{"compound": "a-InGaZnO4", "system": "O atom (bonded to 2 In and 1 Zn; 3.34 Å from the defect) at an O vacancy holding two H (charge 0; as one H on metal and a hydroxyl; the missing O was bonded to 3 In; nearest metals In at 2.0 Å, In at 2.1 Å, In at 2.3 Å, Zn at 3.0 Å and Zn at 3.2 Å)", "method": "LAK on r2SCAN geometries", "remark": "such values missed their lab check; a learned potential made the glass; it may ionize in a larger cell; includes a lasting rearrangement of the glass", "¹⁷O quadrupole coupling C_Q (eQV_zz/h) [MHz]": 3.00}